Crystal & Space group & Method & Remark & Result \\
\hline
interface of GeSn (12.5% Sn) with Si$_{0.03125}$Ge$_{0.875}$Sn$_{0.09375}$, strained to Ge$_{0.9}$Sn$_{0.1}$ (001) & - & HSE06 with spin–orbit coupling & - & band offset CBM(Si$_{0.03125}$Ge$_{0.875}$Sn$_{0.09375}$) − CBM(Ge$_{0.875}$Sn$_{0.125}$) 0.0813 eV; band offset VBM(Ge$_{0.875}$Sn$_{0.125}$) − VBM(Si$_{0.03125}$Ge$_{0.875}$Sn$_{0.09375}$) 0.0693 eV; computed energy gap of Ge$_{0.875}$Sn$_{0.125}$ 0.280 eV; computed energy gap of Si$_{0.03125}$Ge$_{0.875}$Sn$_{0.09375}$ 0.431 eV \\
interface of Ca$_{0.5}$Pb$_{0.5}$HfO$_{3}$ with SrZr$_{0.75}$Hf$_{0.25}$O$_{3}$, strained to KTa$_{0.25}$Nb$_{0.75}$O$_{3}$ (001) & - & a dielectric-dependent hybrid with spin–orbit coupling & this method failed a lab check: barrier for electrons & band offset CBM(SrZr$_{0.75}$Hf$_{0.25}$O$_{3}$) − CBM(Ca$_{0.5}$Pb$_{0.5}$HfO$_{3}$) 0.0988 eV \\
(113)-oriented tetragonal TiMo$_{7}$ surface & #123 & r2SCAN & - & surface formation energy 3.19 J m-2 \\
Fd-3m TiW(110) [bcc (110)] on Pnma Ca3SiO(001) & - & r2SCAN+rVV10 with HSE06 band edges & this method failed a lab check: a barrier's change between two metals on one substrate & n-SBH 0.481 eV; p-SBH 0.0724 eV \\
film of Ag(100) on MgS(100) & - & r2SCAN+rVV10 & this method failed a lab check: work of separation & ideal work of separation 0.679 J m-2 \\
film of InSe(0001) (P$\bar{6}$m2) on Rb$_{2}$SnCl$_{6}$(111) & - & r2SCAN+rVV10 & - & ideal work of separation 0.212 J m-2; minimum distance across the interface d$_{min}$ 3.51 angstrom; dipole-induced potential shift at the interface 0.209 eV \\
film of LaGaO$_{3}$(001) on CuInS$_{2}$(110), fit 2 & - & r2SCAN+rVV10 & - & ideal work of separation 1.27 J m-2; minimum distance across the interface d$_{min}$ 2.15 angstrom; dipole-induced potential shift at the interface -0.650 eV \\
interface between Ca$_{3}$Pt and amorphous ZrO$_{2}$ & - & r2SCAN & a learned potential made the glass; this method failed a lab check: effective work function on HfO₂ & effective gate work function φ$_{m}$,eff 3.51 eV \\
film of Li(111) on Zr$_{5}$Al$_{3}$C(0001) & - & r2SCAN+rVV10 & - & minimum distance across the interface d$_{min}$ 2.19 angstrom \\
CaHCl(001) on top of Ba$_{2}$CaWO$_{6}$(110) & - & r2SCAN+rVV10 with HSE06 band edges & - & band offset VBM(CaHCl) − VBM(Ba$_{2}$CaWO$_{6}$) -0.743 eV; band offset CBM(CaHCl) − CBM(Ba$_{2}$CaWO$_{6}$) -0.0661 eV \\
film of GaAs(110) on SrTe(100) & - & r2SCAN+rVV10 & - & ideal work of separation 0.300 J m-2; minimum distance across the interface d$_{min}$ 2.79 angstrom; dipole-induced potential shift at the interface 0.731 eV \\
film of Ir(111) on Al(111) & - & r2SCAN+rVV10 & - & ideal work of separation 5.84 J m-2; minimum distance across the interface d$_{min}$ 2.53 angstrom; V$_{CPD}$ 1.44 eV \\